r2SCAN gives Cu4TiTe4 (space group I-42m) (under 4 GPa) a volume change of -5.780 %. LDA predicts that lead metatantalate (PbTa2O6) (space group P4/mmm) (remark: doubtful) has a hole effective mass (harmonic mean over directions) of 0.997 mₑ. r2SCAN predicts that 2H-YCuO2 (space group P63/mmc) (+2.4% shear strain between [11-20] and [1-100]) has a theoretical min. direct gap of 3.005 eV. HSE06+D3(BJ) predicts that InSbS3 (space group Cmc2_1) (uniaxially strained by +1.2% along [010]) has a lowest ω_opt(Γ) (< 0 if imaginary) of 33.94 cm^-1.